Simulation summary

## an uncharged 180° domain wall in a CuInP2S6-type monolayer of CuAlP2Se6, started between two rows of mobile ions, two walls per 4 cells
r2SCAN+rVV10 results
remark: not checked against measurements; the wall may be at a saddle, and functionals differ widely
domain wall energy (negative if stripe domains are favored): -14.28 meV/Å
DW thickness via the steepest gradient between neighboring rows: 5.2 Å
polar displacement ratio u_max/u0 (peak between walls over uniform layer): 1.06

## uncharged 180° domain wall in a CuInP2S6-type monolayer of CuYP2Se6, started between two rows of mobile ions, two walls per 2 cells
r2SCAN+rVV10 results
remark: not checked against measurements; the wall may be at a saddle, and functionals differ widely
domain wall energy (negative if stripe domains are favored): -4.17 meV/Å
polar displacement ratio u_max/u0 (peak between walls over uniform layer): 1.04

## uncharged 180° domain wall in an SnS-type monolayer of Ge2STe (Ge and S above, Ge and Te below), starting wall site a row with the metal on the upper side, wall density two per 6 cells
r2SCAN+rVV10 results
remark: not checked against measurements; the wall may be at a saddle, and functionals differ widely
domain wall energy (negative if stripe domains are favored): 156.90 meV/Å
polar displacement ratio u_max/u0 (peak between walls over uniform layer): 1.04

## neutral 180° domain wall in monolayer GeSe of the SnS type, at +4% strain along the armchair axis with the other axis held, started between two rows, two walls per 10 cells
PBEsol results
remark: not checked against measurements; the wall may be at a saddle, and functionals differ widely
domain wall energy (negative if stripe domains are favored): 62.28 meV/Å
DW thickness via the steepest gradient between neighboring rows: 6.2 Å
polar displacement ratio u_max/u0 (peak between walls over uniform layer): 0.98